Formula	Symmetry	System	Method	Remark	Energy relative to the P-62m order with 50% unlike pairs [meV/atom]
hexagonal Bi2Hf6Sn	P-62m, no. 189	P-62m-type order, 42% pairs of dissimilar atoms	PBEsol	doubtful: a label or description may not fit the structure that was computed	28.73
hexagonal GeRu3Si2Zr3	P-6, no. 174	-	HSE06	doubtful: it includes the strain energy of another functional's geometry	-55.96
hexagonal Bi2GeZr6	P-6, no. 174	-	MACE-MPA-0 (machine-learned potential)	-	91.75
hexagonal Al6CoGe2	P-62c, no. 190	-	r2SCAN	doubtful: a label or description may not fit the structure that was computed	191.8
CuIn6Sb2	P-62m	P-62m order with 42% unlike pairs	BEEF-vdW	doubtful: it includes the strain energy of another functional's geometry	31.94